Simulation summary

Scandium at the germanium position (Sc_Ge) in ordered GeSe0.75S0.25 (P-1) (ordered alloy, Wyckoff 2i, site coordination 1 S + 2 Se, d_avg = 2.53 Å) was studied in DD-RSH-CAM, where its shortest Sc–S bond length, q = +1 equals 2.51 Å, its distance of the Sc atom from the lattice site, charge +1 equals 0.32 Å, its shortest Sc–S bond length, q = 0 equals 2.51 Å and its distance of the Sc atom from the lattice site, charge 0 equals 0.34 Å.